Relaxed structures from a DFT study of a Ga vacancy near the interface of HfO2 on GaN(0001)

They can include metastable forms and reference structures, such as a clean host or a free molecule. Learned potentials proposed many of the starting structures, and made any amorphous part.

A periodic cell (Ga74H4Hf36N75O73, charge -1, net moment 2 μB), relaxed in r2SCAN:
262
Lattice="11.4785 0 0 -0.4415 11.47 0 0.3635 -0.1144 23.3649" pbc="T T T"
N 6.712 0.462 0.066
N 8.919 2.63 0.105
N 5.791 3.472 0.104
N 10.302 7.885 0.092
N 1.006 10.338 0.099
N 0.589 1.768 0.228
N 2.69 4.04 0.161
N 7.045 8.697 0.219
N 4.197 9.426 0.246
N 8.08 5.681 0.272
N 4.939 6.489 0.254
N 1.922 7.17 0.294
N 9.36 10.983 0.305
N 3.685 1.062 0.37
Ga 10.017 6.044 0.696
Ga 0.591 8.476 0.722
Ga 8.875 9.105 0.712
Ga 8.482 0.887 0.762
Ga 10.674 3.024 0.834
Ga 7.572 3.846 0.784
Ga 4.44 4.689 0.795
Ga 2.815 10.667 0.755
Ga 0.129 0.029 0.945
Ga 5.424 1.706 0.861
Ga 5.882 10.138 0.853
Ga 2.302 2.27 0.992
Ga 6.725 6.92 0.966
Ga 3.596 7.7 1.003
N 8.506 0.81 2.744
N 9.86 6.125 2.699
N 0.55 8.475 2.731
N 8.935 9.184 2.718
N 5.42 1.598 2.803
N 10.708 3.081 2.794
N 7.619 3.867 2.764
N 4.512 4.64 2.776
N 5.875 10.033 2.811
N 2.767 10.732 2.762
N 0.104 0.028 2.853
N 2.318 2.319 2.892
N 6.74 6.91 2.874
N 3.651 7.705 2.91
N 1.444 5.397 2.997
Ga 6.757 0.33 3.432
Ga 3.662 1.026 3.43
Ga 8.937 2.583 3.409
Ga 5.853 3.385 3.415
Ga 2.78 4.115 3.443
Ga 11.135 4.863 3.406
Ga 8.102 5.636 3.408
Ga 1.852 7.21 3.416
Ga 10.271 7.923 3.352
Ga 7.185 8.723 3.418
Ga 4.107 9.503 3.437
Ga 1.009 10.218 3.424
Ga 9.354 10.963 3.396
Ga 0.529 1.818 3.467
Ga 4.962 6.402 3.465
N 10.251 7.918 5.341
N 6.742 0.284 5.377
N 3.644 1.032 5.377
N 0.531 1.808 5.407
N 8.941 2.565 5.377
N 5.851 3.349 5.369
N 2.758 4.104 5.404
N 11.131 4.861 5.385
N 8.067 5.634 5.374
N 4.963 6.399 5.408
N 1.856 7.173 5.396
N 7.173 8.695 5.378
N 4.089 9.464 5.391
N 0.986 10.213 5.384
N 9.366 10.967 5.36
Ga 11.567 0.013 6.005
Ga 8.503 0.776 6.017
Ga 5.415 1.552 5.987
Ga 2.312 2.307 5.996
Ga 10.695 3.087 6.042
Ga 7.622 3.848 6.002
Ga 4.527 4.616 6.015
Ga 1.418 5.381 6.013
Ga 9.823 6.147 6.023
Ga 6.735 6.911 6.017
Ga 3.628 7.678 6.013
Ga 0.521 8.43 6.019
Ga 8.936 9.188 6.021
Ga 5.854 9.966 6.017
Ga 2.754 10.719 6.014
N 5.414 1.521 7.923
N 2.306 2.294 7.938
N 11.561 0.014 7.959
N 8.495 0.75 7.97
N 10.699 3.077 8.014
N 7.619 3.828 7.954
N 4.524 4.599 7.953
N 1.408 5.359 7.984
N 9.807 6.13 7.987
N 6.715 6.902 7.981
N 3.611 7.655 7.973
N 0.507 8.411 7.98
N 8.925 9.182 7.984
N 5.836 9.94 7.965
N 2.742 10.703 7.957
Ga 3.647 1.026 8.548
Ga 5.841 3.3 8.548
Ga 6.72 0.245 8.602
Ga 0.557 1.78 8.608
Ga 8.921 2.529 8.594
Ga 2.758 4.074 8.553
Ga 8.035 5.619 8.605
Ga 4.939 6.384 8.605
Ga 1.845 7.147 8.609
Ga 7.159 8.689 8.649
Ga 4.073 9.436 8.605
Ga 0.963 10.206 8.572
Ga 9.377 10.954 8.65
Ga 11.123 4.874 8.658
Ga 10.22 7.906 8.664
N 6.715 0.218 10.544
N 3.662 1.018 10.465
N 5.839 3.267 10.468
N 2.788 4.045 10.485
N 0.949 10.2 10.503
N 0.58 1.78 10.579
N 8.911 2.491 10.557
N 8 5.598 10.554
N 4.898 6.372 10.567
N 1.814 7.124 10.584
N 10.198 7.888 10.624
N 7.136 8.694 10.601
N 4.048 9.427 10.555
N 9.389 10.947 10.612
N 11.121 4.871 10.671
Ga 2.39 2.276 11.135
Ga 10.683 3.041 11.098
Ga 7.572 3.789 11.075
Ga 4.548 4.543 11.128
Ga 1.493 5.285 11.145
Ga 0.486 8.449 11.133
Ga 2.723 10.727 11.085
Ga 11.594 -0.014 11.25
Ga 8.454 0.681 11.195
Ga 5.41 1.508 11.18
Ga 6.685 6.908 11.16
Ga 3.575 7.666 11.195
Ga 9.714 6.13 11.34
Ga 5.784 9.954 11.283
Ga 8.895 9.174 11.366
O 10.58 2.8 12.939
O 7.537 3.656 12.933
O 4.84 4.22 12.94
O 2.099 5.248 12.942
H 8.872 9.251 12.915
O 2.5 11.005 12.861
O 5.35 1.282 12.975
O 2.519 2.365 13.014
O 6.414 6.886 12.991
O 0.623 8.58 13.004
O 0.33 0.064 13.111
O 8.284 0.591 13.109
O 9.244 6.213 13.119
O 3.367 7.852 13.069
O 5.628 9.927 13.131
Hf 1.522 6.989 13.915
Hf 0.684 1.914 13.975
Hf 8.806 2.419 13.964
Hf 6.484 5.092 14.084
Hf 3.903 0.807 14.18
Hf 5.094 8.003 14.189
Hf 1.22 10.161 14.327
Hf 3.392 4.302 14.352
O 4.728 6.023 14.62
Hf 6.828 11.043 14.647
O 11.447 5.919 14.689
O 6.749 8.951 14.98
O 1.868 0.774 15.125
O 1.541 3.393 15.143
O 8.909 4.065 15.117
Hf 9.455 6.108 15.059
O 3.065 10.402 15.15
O 10.425 1.749 15.306
O 2.435 5.839 15.436
O 5.522 0.366 15.546
O 7.712 1.659 15.549
O 3.967 2.511 15.483
O 1.473 8.23 15.487
O 7.445 6.309 15.603
O 6.001 4.072 15.743
O 11.278 10.078 15.738
O 8.476 10.614 15.831
O 4.25 8.331 16.106
O 9.652 7.836 16.297
Hf 0.725 4.849 16.36
Hf 10.632 0.077 16.606
Hf 5.93 2.198 16.721
Hf 7.759 8.743 16.655
O 10.099 5.116 16.888
Hf 4.137 10.344 16.861
Hf 2.378 2.131 17.034
Hf 9.345 3.089 16.994
Hf 2.937 7.095 16.996
O 6.181 10.165 17.107
Hf -0.002 8.559 17.196
O 11.546 3.223 17.32
O 4.571 5.767 17.313
Hf 6.582 5.426 17.385
O 0.802 0.885 17.477
O 2.347 4.341 17.529
O 0.708 6.554 17.474
O 3.557 0.496 17.646
O 7.489 3.447 17.593
O 6.696 7.486 17.893
O 1.994 8.882 17.901
O 9.74 1.333 18.014
O 4.395 2.869 18.143
O 10.474 10.12 18.123
O 6.055 0.922 18.368
O 8.402 5.942 18.728
O 8.071 9.495 18.666
Hf 10.342 5.766 18.819
O 4.376 9.687 18.827
Hf 3.778 4.782 18.928
O 3.078 6.762 19.038
Hf 11.515 2.098 19.06
O 2.116 2.275 19.123
O 10.679 7.743 19.119
Hf 6.261 10.555 19.145
O 5.887 4.849 19.235
O 10.112 3.75 19.321
Hf 4.136 1.29 19.594
Hf 7.673 7.595 19.732
Hf 2.832 8.782 19.76
Hf 9.576 10.371 19.91
O 11.383 0.415 20.209
O 8.285 0.083 20.414
O 2.357 10.667 20.364
O 6.311 8.943 20.507
O 5.576 0.065 20.704
O 5.416 2.521 20.734
O 1.674 4.84 20.756
O 8.989 8.612 20.918
O 10.104 5.842 20.951
O 1.371 7.698 20.975
O 11.384 2.655 21.129
O 4.172 4.986 21.087
O 7.903 3.274 21.174
Hf 6.118 4.415 21.154
O 6.853 6.457 21.246
O 3.944 7.834 21.247
O 11.118 9.79 21.249
Hf 10.851 7.787 21.29
Hf 6.992 1.274 21.425
O 2.702 1.615 21.414
Hf 9.865 3.852 21.516
Hf 0.991 11.355 21.525
Hf 2.676 6.314 21.744
Hf 1.611 3.284 21.956
Hf 5.724 8.044 22.161
H 8.303 5.79 22.646
H 3.951 1.077 22.723
H 9.807 10.869 22.655
N 11.297 4.487 23.15

A periodic cell (Ga74H4Hf36N75O73, charge -1), relaxed in r2SCAN:
262
Lattice="11.4785 0 0 -0.4415 11.47 0 0.3635 -0.1144 23.3649" pbc="T T T"
O 2.966 3.834 0.033
N 6.824 0.49 0.059
N 5.958 3.493 0.062
N 10.305 7.971 0.088
N 1.019 10.422 0.072
N 0.769 1.929 0.23
N 9.096 2.72 0.224
N 7.047 8.719 0.206
N 4.21 9.438 0.178
N 3.783 1.06 0.333
N 4.894 6.515 0.286
N 1.908 7.383 0.317
N 9.435 11.071 0.263
N 8.1 5.749 0.362
Ga 4.559 4.664 0.713
Ga 8.862 9.194 0.664
Ga 2.854 10.692 0.72
Ga 8.576 0.964 0.794
Ga 5.511 1.745 0.82
Ga 7.671 3.901 0.84
Ga 9.955 6.226 0.848
Ga 0.571 8.598 0.754
Ga 5.906 10.142 0.796
Ga 0.211 0.18 0.877
Ga 10.883 3.099 0.936
Ga 2.447 2.314 1
Ga 6.705 6.975 0.956
Ga 3.576 7.739 1.035
N 4.537 4.669 2.726
N 0.543 8.55 2.748
N 8.943 9.263 2.692
N 2.791 10.784 2.732
N 0.14 0.113 2.807
N 8.542 0.875 2.754
N 5.464 1.647 2.772
N 7.654 3.923 2.804
N 9.864 6.209 2.79
N 5.879 10.089 2.777
N 2.384 2.38 2.895
N 10.761 3.151 2.858
N 1.453 5.438 2.931
N 6.742 6.967 2.875
N 3.654 7.757 2.929
Ga 6.784 0.375 3.406
Ga 3.708 1.079 3.411
Ga 8.982 2.649 3.421
Ga 5.868 3.436 3.399
Ga 2.765 4.222 3.41
Ga 11.218 4.955 3.432
Ga 8.101 5.704 3.433
Ga 4.962 6.436 3.431
Ga 1.833 7.203 3.374
Ga 10.274 8.017 3.376
Ga 7.192 8.784 3.385
Ga 4.12 9.55 3.42
Ga 1.03 10.287 3.399
Ga 9.397 11.03 3.369
Ga 0.595 1.882 3.469
N 9.386 11.031 5.342
N 6.761 0.341 5.363
N 3.673 1.081 5.366
N 0.557 1.865 5.411
N 8.954 2.623 5.387
N 5.868 3.402 5.361
N 2.785 4.154 5.407
N 11.124 4.922 5.425
N 8.065 5.696 5.393
N 4.969 6.449 5.39
N 1.86 7.244 5.391
N 10.254 7.991 5.355
N 7.182 8.758 5.36
N 4.105 9.523 5.378
N 1.002 10.281 5.367
Ga 0.107 0.071 5.982
Ga 8.52 0.836 5.996
Ga 5.436 1.611 5.97
Ga 2.342 2.368 5.969
Ga 10.71 3.146 6.027
Ga 7.632 3.906 5.992
Ga 4.539 4.667 5.994
Ga 1.433 5.44 5.956
Ga 9.826 6.212 6.013
Ga 6.732 6.976 5.993
Ga 3.628 7.732 5.97
Ga 0.538 8.492 5.991
Ga 8.94 9.257 6.001
Ga 5.864 10.026 5.99
Ga 2.77 10.774 5.988
N 11.566 0.059 7.942
N 5.423 1.591 7.921
N 2.312 2.343 7.924
N 4.534 4.658 7.944
N 3.615 7.716 7.946
N 5.841 10.006 7.949
N 2.752 10.757 7.941
N 8.502 0.814 7.962
N 10.693 3.121 8.011
N 7.619 3.893 7.957
N 1.409 5.414 7.962
N 9.798 6.2 7.982
N 6.713 6.97 7.969
N 0.508 8.47 7.961
N 8.924 9.249 7.97
Ga 3.653 1.079 8.513
Ga 5.846 3.373 8.542
Ga 2.759 4.133 8.499
Ga 0.973 10.255 8.537
Ga 6.728 0.308 8.57
Ga 0.557 1.826 8.561
Ga 8.912 2.594 8.583
Ga 11.114 4.929 8.594
Ga 8.031 5.688 8.584
Ga 4.936 6.449 8.566
Ga 1.848 7.204 8.556
Ga 10.224 7.974 8.632
Ga 7.162 8.753 8.619
Ga 4.081 9.485 8.572
Ga 9.38 11.014 8.621
N 3.656 1.069 10.444
N 2.773 4.099 10.448
N 6.715 0.295 10.522
N 0.565 1.807 10.54
N 5.831 3.359 10.486
N 7.99 5.679 10.546
N 4.888 6.437 10.531
N 1.81 7.175 10.546
N 4.06 9.473 10.537
N 0.966 10.238 10.475
N 8.881 2.567 10.573
N 11.082 4.913 10.609
N 10.2 7.959 10.6
N 7.137 8.765 10.581
N 9.386 11.006 10.591
Ga 2.356 2.323 11.048
Ga 10.684 3.084 11.04
Ga 1.437 5.338 11.027
Ga 2.73 10.77 11.037
Ga 5.403 1.582 11.124
Ga 7.56 3.89 11.097
Ga 4.52 4.628 11.083
Ga 6.667 6.981 11.118
Ga 0.491 8.492 11.105
Ga 11.602 0.006 11.199
Ga 8.458 0.743 11.165
Ga 3.563 7.712 11.17
Ga 5.794 10.03 11.226
Ga 9.719 6.199 11.285
Ga 8.897 9.234 11.342
O 2.587 10.97 12.844
O 5.33 1.466 12.926
O 10.594 2.738 12.874
O 1.84 5.198 12.861
O 6.331 6.991 12.942
H 8.857 9.329 12.892
O 2.421 2.388 12.953
O 7.528 3.844 12.996
O 4.65 4.434 12.969
O 0.641 8.572 12.991
O 0.394 -0.057 13.065
O 8.32 0.656 13.099
O 9.347 6.289 13.084
O 3.354 7.839 13.059
O 5.642 10.093 13.103
Hf 8.807 2.541 13.867
Hf 1.479 6.961 13.873
Hf 0.555 1.737 13.976
Hf 4.02 0.72 14.129
Hf 3.035 4.016 14.091
Hf 6.274 5.23 14.136
Hf 5.156 8.252 14.089
Hf 1.34 10.096 14.33
Hf 7.007 11.065 14.65
O 11.435 5.981 14.85
O 4.773 6.35 14.832
O 6.905 9.015 14.896
Hf 9.385 6.102 15.006
O 1.997 0.74 15.086
O 1.33 3.25 15.133
O 9.388 4 15.087
O 10.45 1.551 15.237
O 3.205 10.365 15.164
O 2.444 5.659 15.292
O 3.988 2.479 15.373
O 5.663 0.376 15.489
O 7.402 6.322 15.478
O 1.579 8.165 15.468
O 7.84 1.746 15.567
O 6.259 3.973 15.702
O -0.079 10.094 15.725
O 8.566 10.63 15.893
O 9.633 7.84 16.135
O 4.498 8.477 16.087
Hf 0.737 4.819 16.371
Hf 3.601 6.794 16.545
Hf 10.695 0.032 16.668
Hf 5.919 2.181 16.663
Hf 7.815 8.667 16.659
Hf 2.524 2.007 16.9
Hf 9.13 2.944 16.916
Hf 4.277 10.413 16.93
Hf 0.033 8.449 17.089
O 6.299 10.047 17.131
O 8.959 5.134 17.167
O 4.784 5.408 17.188
O 2.363 4.081 17.279
O 11.036 3.641 17.433
O 0.795 1.23 17.458
Hf 6.803 5.243 17.556
O 0.169 6.337 17.587
O 3.442 0.399 17.765
O 7.324 3.141 17.826
O 9.75 1.32 17.995
O 7.03 7.26 17.956
O 1.684 8.866 18.035
O 4.352 2.711 18.104
O 10.524 9.996 18.066
O 5.947 0.646 18.192
O 3.036 6.573 18.524
O 8.136 9.416 18.692
Hf 10.083 5.48 18.802
O 4.387 9.514 18.753
Hf 3.591 4.601 18.868
Hf 11.477 2.179 19.17
O 9.939 7.471 19.177
Hf 6.348 10.37 19.18
O 5.574 4.835 19.333
O 7.992 5.371 19.42
O 1.855 3.019 19.466
Hf 4.443 1.175 19.632
O 10.167 3.666 19.649
Hf 2.827 8.443 19.593
Hf 7.857 7.484 19.883
Hf 9.653 10.293 19.889
O 11.493 0.341 20.069
O 8.372 0.007 20.369
O 6.337 8.774 20.456
O 2.518 10.151 20.568
O 5.736 -0.012 20.681
O 5.676 2.499 20.651
O 1.233 7.385 20.724
Hf 6.698 4.399 20.868
O 3.188 4.684 20.888
O 11.26 9.613 21.025
O 2.907 1.277 21.094
O 9.926 5.789 21.087
O 3.903 7.467 21.114
O 8.984 8.712 21.12
O 8.179 3.067 21.199
O 11.536 2.445 21.292
Hf 10.757 7.646 21.316
Hf 7.178 1.222 21.446
O 6.833 6.403 21.407
Hf 1.127 11.09 21.399
Hf 1.966 3.147 21.627
Hf 10.138 3.785 21.739
Hf 2.324 6.262 21.987
Hf 5.552 7.946 22.113
N 0.806 4.856 22.316
H 9.818 11.008 22.61
H 4.04 1.054 22.687
H 8.411 5.814 22.723
N 11.288 4.676 23.36

A periodic cell (Ga74H4Hf36N75O73, charge +4, net moment 1 μB), relaxed in r2SCAN:
262
Lattice="11.4785 0 0 -0.4415 11.47 0 0.3635 -0.1144 23.3649" pbc="T T T"
N 6.776 0.484 0.043
N 9.114 2.755 0.134
N 5.923 3.469 0.07
N 10.253 7.987 0.078
N 0.993 10.345 0.111
N 0.724 1.852 0.151
N 4.83 6.493 0.229
N 6.997 8.712 0.192
N 4.171 9.418 0.183
N 9.395 11.082 0.223
N 3.759 1.03 0.348
N 8.037 5.739 0.341
N 1.869 7.303 0.295
N -0.154 5.004 0.421
Ga 4.548 4.646 0.715
Ga 8.802 9.246 0.651
Ga 8.51 0.941 0.77
Ga 5.479 1.729 0.845
Ga 7.625 3.891 0.843
Ga 0.533 8.545 0.78
Ga 5.856 10.149 0.83
Ga 2.833 10.667 0.762
Ga 0.176 0.09 0.883
Ga 2.399 2.251 0.977
Ga 10.799 2.804 0.972
Ga 9.64 6.483 0.995
Ga 6.609 6.968 0.969
Ga 3.566 7.729 1.026
N 8.511 0.888 2.717
N 4.5 4.672 2.704
N 0.507 8.541 2.749
N 8.906 9.267 2.67
N 2.756 10.778 2.741
N 0.102 0.11 2.795
N 5.431 1.646 2.776
N 10.73 3.142 2.822
N 7.63 3.923 2.783
N 9.8 6.232 2.835
N 5.851 10.09 2.776
N 2.338 2.378 2.854
N 6.696 6.966 2.863
N 3.618 7.758 2.911
N 1.416 5.457 3.037
Ga 6.755 0.378 3.421
Ga 3.68 1.071 3.422
Ga 8.926 2.64 3.448
Ga 5.841 3.428 3.408
Ga 2.791 4.162 3.435
Ga 1.825 7.297 3.443
Ga 10.238 8.064 3.439
Ga 7.16 8.788 3.408
Ga 4.095 9.557 3.442
Ga 0.999 10.294 3.421
Ga 9.355 11.038 3.381
Ga 0.573 1.861 3.497
Ga 11.099 4.935 3.47
Ga 8.018 5.695 3.485
Ga 4.921 6.44 3.457
N 5.839 3.416 5.347
N 9.357 11.039 5.331
N 6.739 0.351 5.354
N 3.64 1.095 5.355
N 0.528 1.871 5.405
N 8.931 2.635 5.379
N 2.742 4.172 5.378
N 11.105 4.931 5.401
N 8.035 5.702 5.404
N 4.939 6.457 5.387
N 1.829 7.237 5.391
N 10.227 8.004 5.37
N 7.158 8.762 5.355
N 4.077 9.526 5.375
N 0.974 10.282 5.363
Ga 11.555 0.071 6
Ga 8.495 0.842 6.013
Ga 5.411 1.62 5.974
Ga 2.312 2.37 5.987
Ga 7.601 3.91 6.017
Ga 4.517 4.678 6.005
Ga 1.404 5.446 6.019
Ga 9.793 6.228 6.039
Ga 6.703 6.99 6.02
Ga 3.612 7.742 5.998
Ga 0.506 8.507 6.025
Ga 8.907 9.274 6.027
Ga 5.84 10.036 6
Ga 2.744 10.783 6
Ga 10.682 3.144 6.051
N 11.549 0.07 7.94
N 5.408 1.608 7.909
N 2.292 2.362 7.917
N 4.509 4.67 7.934
N 3.592 7.726 7.946
N 5.826 10.021 7.94
N 2.732 10.77 7.936
N 8.491 0.83 7.959
N 10.678 3.137 8.004
N 7.604 3.906 7.956
N 1.389 5.425 7.972
N 9.784 6.211 7.983
N 6.695 6.983 7.97
N 0.492 8.478 7.967
N 8.91 9.262 7.974
Ga 3.64 1.095 8.506
Ga 5.831 3.387 8.543
Ga 2.744 4.143 8.52
Ga 0.955 10.267 8.547
Ga 6.715 0.325 8.566
Ga 0.539 1.836 8.57
Ga 8.897 2.608 8.597
Ga 11.091 4.94 8.62
Ga 8.014 5.701 8.595
Ga 4.918 6.461 8.57
Ga 1.83 7.219 8.582
Ga 7.146 8.771 8.623
Ga 4.068 9.502 8.568
Ga 9.364 11.028 8.634
Ga 10.206 7.988 8.653
N 3.651 1.09 10.427
N 6.715 0.321 10.509
N 0.555 1.819 10.539
N 5.83 3.387 10.478
N 2.764 4.115 10.457
N 7.983 5.7 10.548
N 4.88 6.456 10.525
N 4.057 9.49 10.525
N 0.955 10.245 10.478
N 8.881 2.593 10.576
N 11.072 4.928 10.616
N 1.798 7.189 10.556
N 10.189 7.976 10.618
N 7.131 8.789 10.572
N 9.379 11.025 10.594
Ga 2.348 2.332 11.035
Ga 1.425 5.351 11.034
Ga 2.726 10.788 11
Ga 5.402 1.607 11.095
Ga 10.682 3.099 11.051
Ga 7.559 3.91 11.099
Ga 4.517 4.649 11.071
Ga 6.661 7.008 11.098
Ga 0.481 8.505 11.123
Ga 11.594 0.017 11.198
Ga 8.457 0.772 11.159
Ga 3.557 7.732 11.151
Ga 5.793 10.059 11.199
Ga 9.708 6.214 11.294
Ga 8.883 9.259 11.347
O 2.599 11.003 12.805
O 5.349 1.532 12.898
O 2.415 2.388 12.944
O 10.619 2.757 12.891
O 1.826 5.206 12.869
O 6.339 7.043 12.93
H 8.824 9.373 12.9
O 7.56 3.891 13.01
O 4.669 4.476 12.964
O 3.355 7.865 13.045
O 0.661 8.574 13.02
O 0.41 -0.062 13.072
O 8.355 0.716 13.093
O 9.341 6.275 13.101
O 5.664 10.15 13.082
Hf 8.838 2.593 13.875
Hf 1.536 6.97 13.866
Hf 0.571 1.729 13.972
Hf 3.054 4.002 14.048
Hf 5.153 8.32 14.05
Hf 4.058 0.741 14.07
Hf 6.286 5.295 14.083
Hf 1.39 10.124 14.279
Hf 7.064 11.066 14.589
O 4.783 6.405 14.804
O 11.457 6.069 14.879
O 6.924 9.023 14.853
Hf 9.41 6.097 15.008
O 2.032 0.722 15.071
O 3.283 10.347 15.077
O 1.367 3.213 15.183
O 9.509 3.995 15.153
O 10.492 1.537 15.273
O 4.018 2.497 15.327
O 2.46 5.597 15.298
O 5.72 0.395 15.428
O 7.422 6.354 15.511
O 1.711 8.108 15.535
O 7.906 1.757 15.58
O 6.326 4.014 15.664
O -0.021 10.035 15.703
O 8.603 10.59 15.862
O 4.564 8.505 16.085
O 9.643 7.828 16.195
Hf 0.728 4.819 16.328
Hf 3.616 6.835 16.464
Hf 10.724 -0.043 16.613
Hf 5.974 2.206 16.561
Hf 7.802 8.632 16.606
Hf 4.346 10.456 16.828
Hf 2.546 2.03 16.85
Hf 9.179 2.864 16.956
Hf 0.085 8.413 17.013
O 4.786 5.398 17.116
O 6.352 10.076 17.113
O 8.98 5.11 17.194
O 2.278 4.081 17.381
O 0.836 1.177 17.452
O 11.094 3.636 17.524
Hf 6.827 5.221 17.466
O 0.14 6.305 17.612
O 3.476 0.399 17.665
O 7.356 3.147 17.8
O 4.447 2.774 17.947
O 9.843 1.22 18.026
O 7.041 7.225 17.959
O 1.599 8.911 18.137
O 10.55 9.968 18.09
O 5.955 0.686 18.151
O 3.096 6.609 18.48
Hf 3.677 4.629 18.734
O 8.154 9.385 18.689
O 4.387 9.576 18.689
Hf 10.112 5.328 18.773
Hf 11.584 2.083 19.105
Hf 6.356 10.412 19.132
O 5.62 4.919 19.279
Hf 4.379 1.245 19.444
O 2.277 2.498 19.37
O 9.916 7.254 19.369
O 8.08 5.333 19.538
Hf 2.924 8.479 19.467
O 9.987 3.394 19.563
Hf 7.836 7.485 19.829
Hf 9.632 10.328 19.861
O 11.421 0.483 20.332
O 8.295 0.024 20.352
O 6.329 8.817 20.437
O 5.632 0.007 20.592
O 5.521 2.568 20.624
Hf 6.652 4.429 20.826
O 3.096 4.633 20.781
O 1.236 7.154 20.807
O 2.57 9.888 20.792
O 11.305 9.534 20.87
O 4.009 7.474 21.055
O 8.991 8.743 21.099
O 2.986 1.033 21.202
O 8.042 2.995 21.188
O 0.386 3.096 21.162
Hf 10.746 7.623 21.25
Hf 7.011 1.18 21.402
O 10.228 5.54 21.379
O 6.846 6.435 21.414
Hf 2.302 2.885 21.493
Hf 9.952 3.614 21.542
Hf 1.168 10.918 21.45
Hf 2.64 6.355 21.857
Hf 5.668 8.031 22.119
H 9.785 11.037 22.571
H 4.049 0.945 22.692
H 8.351 5.824 22.707
N 1.106 5.15 23.171
O 3.269 3.687 23.325
